Simulation summary

MnFeCo3 in P2/m / r²SCAN / density 8.26 g/cm3 / E_coh 4.60 eV per atom / D(EF) 0.31 per eV per atom